Calculated properties

According to HSE06-D3(BJ)//r²SCAN+rVV10, the reaction N-AlCl2* + NH3 + NH3 → N-AlCl(NH2)* + NH3·HCl (co-reactant's ligand exchange; following N-H* + AlCl3 → N-AlCl2* + HCl; the grafted Al is bonded to one N and two NH2 of the surface) on (NH$_2$ + H)/AlN(10-10) at a coverage of one NH$_2$ on each surface Al and one H on each surface N (0.93 nm² cell) has a calculated E$_{LUMO}$ − E$_{HOMO}$ of the thin slab before the step (surface states counted) of 4.76 eV, a highest occupied level of the slab relative to the vacuum level before the reaction of -6.83 eV and a pre-reaction slab LUMO (vs. vacuum) of -2.08 eV.

At the r²SCAN+rVV10 level, the reaction N-GaEt2* + NH3 + NH3 → N-GaEt(NH2)* + C2H6 + NH3 (co-reactant's ligand exchange; following N-H* + GaEt3 → N-GaEt2* + C2H6; the grafted Ga is bonded to one N and one NH2 of the surface) on β-Si$_3$N$_4$(0001) surface with 6.0 NH$_2$/nm² and 6.0 NH/nm² (1.50 nm² cell) (remark: other bonds change too) shows a calculated electronic gap of the thin slab model with its surface states following the reaction and release of any volatile product of 3.57 eV.

At the HSE06-D3(BJ)//r²SCAN+rVV10 level, the reaction O-H* + Si2Cl6 + H2O → O-Si(SiCl3)Cl2* + HCl + H2O (first ligand exchange; SiCl3 = trichlorosilyl) on α-cristobalite SiO$_2$(101) with a single-silanol surface concentration of 4.9 × 10¹⁴ cm⁻² (1.63 nm² cell) shows a calculated E$_{LUMO}$ − E$_{HOMO}$ of the thin slab before the step (surface states counted) of 7.75 eV, a highest occupied level of the slab relative to the vacuum level before the reaction of -9.20 eV, a pre-reaction slab LUMO (vs. vacuum) of -1.44 eV, a calculated electronic gap of the thin slab model with its surface states following the reaction and release of any volatile product of 6.90 eV, an energy of the slab's highest occupied state with respect to vacuum after reaction and desorption of any gaseous byproduct of -8.40 eV and a slab LUMO energy relative to vacuum after the reaction step (any gaseous product removed) of -1.50 eV.

According to HSE06-D3(BJ)//r²SCAN+rVV10, the reaction O-H* + (O)2Zr(C5H5)(NMe2)* → (O)3Zr(C5H5)* + HNMe2 (later ligand exchange; following O-H* + ZrCp(NMe2)3 → O-Zr(C5H5)(NMe2)2* + HNMe2 and then O-H* + O-Zr(C5H5)(NMe2)2* → (O)2Zr(C5H5)(NMe2)* + HNMe2; the grafted Zr is bonded to three O of the surface) on hydroxylated monoclinic HfO2(001), with 7.6 bridging OH per nm² (1.06 nm² cell) has a calculated E$_{LUMO}$ − E$_{HOMO}$ of the thin slab before the step (surface states counted) of 4.69 eV, a highest occupied level of the slab relative to the vacuum level before the reaction of -6.26 eV, a pre-reaction slab LUMO (vs. vacuum) of -1.57 eV, a calculated transition-state bandgap of the thin slab with surface states included of 4.12 eV, a calculated electronic gap of the thin slab model with its surface states following the reaction and release of any volatile product of 4.41 eV and an energy of the slab's highest occupied state with respect to vacuum after reaction and desorption of any gaseous byproduct of -6.54 eV.

According to HSE06-D3(BJ)//r²SCAN+rVV10, the reaction Si-H* + InMe2(dmp) → Si-InMe(dmp)* + CH4 (ligand exchange on a hydrogen-ended surface; dmp = 3-dimethylaminopropyl) on Si(100)-(2×1), with one H on each dimer atom (1.18 nm² cell) (remark: its k-points omit Γ, so the gap may be too wide) has a calculated E$_{LUMO}$ − E$_{HOMO}$ of the thin slab before the step (surface states counted) of 2.12 eV, a highest occupied level of the slab relative to the vacuum level before the reaction of -5.50 eV, a pre-reaction slab LUMO (vs. vacuum) of -3.38 eV, a calculated transition-state bandgap of the thin slab with surface states included of 2.04 eV, a calculated electronic gap of the thin slab model with its surface states following the reaction and release of any volatile product of 2.12 eV and an energy of the slab's highest occupied state with respect to vacuum after reaction and desorption of any gaseous byproduct of -4.62 eV.

According to HSE06-D3(BJ)//r²SCAN+rVV10, the etch step (*Ge)SiHCl2 + H2O(g) → *GeH + SiHCl2(OH)(g) (H2O breaking the last Si-Ge back bond) on H-covered Ge(111) with one adatom bound to each topmost Ge (1.25 nm² cell) (remark: its k-points omit Γ, so the gap may be too wide) has a calculated thin-slab energy gap before the reaction step, taking surface states into account of 1.82 eV, a highest occupied level of the slab relative to the vacuum level before reaction of -5.11 eV, an E$_{LUMO}$ (slab, before reaction, vs. vacuum) of -3.29 eV, a calculated transition-state bandgap of the thin slab with surface states of 1.80 eV, a calculated E$_{LUMO}$ − E$_{HOMO}$ of the reacted thin slab (surface states counted, any gas product removed) of 1.82 eV and an E$_{HOMO}$ − E$_{vac}$ of the slab (after the step, any gaseous product desorbed) of -4.87 eV.

At the HSE06-D3(BJ)//r²SCAN+rVV10 level, the etch step (*N)(*O)2Si(NH2) + HCl(g) → (*N)(*O)SiCl(NH2) + *OH (HCl breaking the Si-O back bond) on amorphous Si$_2$N$_2$O with NH$_2$, OH and NH surface densities of 1.7, 3.4 and 3.4 nm⁻², respectively (at the Si that starts bonded to O at 1.63, O at 1.64, N at 1.71 and N at 1.72 Å, whose 1.63 Å bond breaks, 1.18 nm² cell) (remark: one patch of a glass that a learned potential made; one site of one small amorphous model; the saddle covers only a later part of the step; the surface is metastable, as it has a lower form) shows a calculated transition-state bandgap of the thin slab with surface states of 5.32 eV.

According to HSE06-D3(BJ)//r²SCAN+rVV10, the etch step *GaF + HF(g) → *GaF-F + H (on 1 O), where F is shared with Ga (HF splitting its H-F bond; once the site has reacted with 1 HF) on unpassivated β-Ga$_2$O$_3$ (010) surface (1.37 nm² cell) (remark: the surface is metastable, as it has a lower form) has a calculated thin-slab energy gap before the reaction step, taking surface states into account of 3.04 eV, a highest occupied level of the slab relative to the vacuum level before reaction of -7.33 eV and an E$_{LUMO}$ (slab, before reaction, vs. vacuum) of -4.30 eV.